Q: What does B3LYP give for InAl$_5$P$_2$As$_3$Sb in Cm?
A: The calculated band gap is 2.15 eV.

Task: estimate the optB88-vdW result for the neutral Te self-interstitial in ZrSiTe in P4/nmm (24-atom host supercell, chemical potentials taken from the elemental phases) (remark: doubtful: it includes the strain energy of another functional's geometry).
Answer: E$_{form}$ 6.04 eV

Task: estimate the HSE06 result for a free-standing 2D crystal of GaSe (in-plane strain ε$_{xx}$ = ε$_{yy}$ = +2%).
Answer: E$_{vac}$ − E$_{VBM}$ 6.15 eV

Q: What does PET-OMAD-S (machine-learned potential) give for D022 Pd$_3$Nb(100) in I4/mmm (thickness t = 5.8 Å)?
A: The surface energy σ is 2.25 J/m².